DFT results

With r2SCAN, we obtain for a substitutional selenium impurity at the boron site in W2FeB2 (P4/mbm) (1/12 substitution) a lattice parameter a of 5.797 angstrom, a lattice parameter c of 3.220 angstrom, a mean shortest interatomic distance from the doping site of 2.219 angstrom and a ΔV_atom/V_atom of 3.560 %. With r²SCAN+D4, we obtain for a nanosheet of Sb2SeS2 an E_vac − E_CBM of 4.22 eV.